First-principles data

crystal; system; theory; remark; result
monoclinic Ga₂O₃; substitutional Se on the O site, three-coordinated O site next to two octahedral Ga, defect charge +2, Se relaxed away from the ideal site, carrier scattering omitted, defect concentration 1×10²⁰ cm⁻³; r2SCAN + T-matrix and Boltzmann transport; "this method missed its lab check on dopants that give free carriers; the defect's scattering is probably a little low"; "mean phonon scattering rate at 1.5 THz due solely to defect-induced IFC changes 10 ns⁻¹; mean phonon scattering rate at 2 THz due solely to defect-induced IFC changes 43 ns⁻¹; mean phonon scattering rate at 3 THz due solely to defect-induced IFC changes 100 ns⁻¹; mean phonon scattering rate at 4 THz due solely to defect-induced IFC changes 120 ns⁻¹; mean phonon scattering rate at 6 THz due solely to defect-induced IFC changes 140 ns⁻¹"
gaseous B(SH); name: (sulfanyl)boron; binary-encounter-Bethe (BEB) theory on Hartree-Fock orbitals with an ωB97M-V threshold; this method missed its lab check; maximum total electron-impact ionization cross section 6.06 Å²
amorphous SiOₓ with x = 1.5 (modelled as Si44O66); one N2 molecule, at one cell's bottleneck, in a ring of 6 Si and 6 O atoms, centred 2.18 Å from the nearest atom of the undisturbed glass, closest contact N to O 2.58 Å; r2SCAN+rVV10; the glass is a bond-switching model; "site-to-site jump distance across the barrier 6.3 Å; largest shift in position of a glass atom from before to after the hop 0.1 Å; ΔE‡ for that one hop from the shallower to the deeper site (coarser settings) 1.04 eV; single-hop migration barrier from the deeper site (coarser settings) 1.19 eV"
monoclinic ZrO₂; pair made of substitutional Y on the Zr site and substitutional C on the O site, charge 0, spin 1/2, on the O site with 3 Zr at a mean 2.09 Å, about C1 symmetry, nucleus: Zr with 7 O at 2.04 to 2.28 Å, 3.17 Å from the atom with the most spin; DFT-HSE06; -; "quadrupole interaction constant eQV_zz/h for zirconium-91 -29.8 MHz; quadrupole asymmetry parameter 0.87; spin-up minus spin-down electron count in the atom's Voronoi cell 0.012 electrons; l = 0 projected spin population in the atom's PAW sphere 0.003 electrons; l = 1 component of the spin population in the atom's PAW sphere 0.001 electrons; d-orbital spin population in the atom's PAW sphere 0.008 electrons"
wurtzite GaN; pair made of substitutional Li on the Ga site and substitutional Fe on the Ga site, lowest formation energy configuration for each q; DFT-HSE06; "the spin is unsure; not checked against measurements"; "relaxation volume ΔV_rel of the 0 charge state 2.7 Å³; slope of the defect formation energy versus biaxial strain in the (001) plane (tensile positive) for charge state 0 -70 meV/%; dE_f/dε for uniaxial stress ∥ [100] (ε > 0 in tension, q = 0, min. over orientations) -34 meV/%; strain derivative of the defect formation energy for uniaxial stress along [100] (tensile strain positive), charge state 0, maximum over defect orientations -18 meV/%"
amorphous In-Ga-Zn oxide (In:Ga:Zn = 5:1:6); O atom (neighbours Zn at 1.92 Å (which has 4 O), In at 2.12 Å (6 O), Zn at 2.16 Å (5 O), In at 2.16 Å (5 O)), defect-free, quenched sample 7, 1 eV broadening, energy scale calibrated to ZnO's measured peak; r2SCAN with a full core hole; "such values missed their lab check; a learned potential made the glass"; "oxygen K-edge XAS onset (0.25 Mb cross-section threshold) 531.59 eV; center of gravity of the O K-edge absorption from 528 to 548 eV 538.76 eV; E_peak (O K-edge XAS, peak 1 of 3) 533.3 eV; energy of the 2nd of 3 peaks in the O K-edge XANES 538.9 eV; hν at O K-edge XAS peak 3 of 3 544.6 eV"
gas-phase abstraction Rh(EtCp)(CO)2 + Cl → Rh(cyclo[C(CH2CH2)CHCHCHCH])(CO)2 + HCl; -; PW6B95-D3(BJ)//ωB97X-D3(BJ); "the same calculation in ωB97M-V missed its lab check on activation energies; the saddle lies below the separated products"; enthalpy of the doublet transition state relative to the separated reactants at 298 K -24.5 kJ mol⁻¹
baddeleyite-type HfO₂; pair made of an O vacancy and substitutional Ti on the Hf site, lowest formation energy configuration for each q; DFT-r2SCAN; not checked against measurements; "defect relaxation volume in charge state +1 at EF = E_VBM -4.2 Å³; relaxation volume ΔV_rel of the +1 charge state, Fermi energy at the conduction band edge -3.3 Å³"
Si(100)-(2×1):H with one H per dimer atom; etch step (*Si)2(*SiH)Si• + CF4(g) → (*Si)2(*SiH)SiF + CF3(g) (the dangling bond taking F from CF4), supercell cross-section 1.18 nm²; HSE06-D3(BJ)//r2SCAN+rVV10 with a ωB97M-V cluster correction; not checked against measurements; "pre-reaction adsorption energy (negative = favorable) -0.14 eV; overall reaction energy (isolated reactants to isolated products) -0.22 eV; ΔE (separated reactants → adsorbed products) -0.34 eV; E_des of the gaseous product 0.13 eV"
decomposition of the PF adsorbate to F and P adatoms on mixed Co/Si-terminated CoSi₂(110); -; harmonic transition-state theory on RPBE//rev-vdW-DF2; -; "base-10 logarithm of the forward reaction rate constant in s⁻¹ at 200 °C 7.5; base-10 logarithm of the forward reaction rate constant in s⁻¹ at 300 °C 8.3; base-10 logarithm of the forward reaction rate constant in s⁻¹ at 400 °C 8.9; log10 of the reverse rate constant in s⁻¹ at 300 °C, per site at unit coverages -2.4"
amorphous Ga-Zn oxide (Ga:Zn = 5:1); "O atom (neighbours Ga at 1.84 Å (which has 4 O), Ga at 1.89 Å (4 O), Ga at 1.92 Å (4 O); 2.33 Å from the defect) at an O vacancy (charge +2; the missing O was bonded to 3 Ga; nearest metals Ga at 1.9 Å, Ga at 2.2 Å, Ga at 2.3 Å, Ga at 3.0 Å and Ga at 3.5 Å)"; LAK ΔSCF on r2SCAN geometries; "not checked against measurements; a learned potential made the glass; without the cell's charged background, about 0.2 eV higher per unit of positive charge"; O 1s BE shift vs. mean O BE of the defect-free film 0.85 eV
gas-phase dissociative ionization e⁻ + SiH2(NMe2)2 → SiH2(NMe2) + NMe2⁺ (rearranged) + 2 e⁻; -; B2GP-PLYP-D3(BJ)//ωB97X-D3(BJ); not checked against measurements; Eth (thermochemical, 0 K) 9.66 eV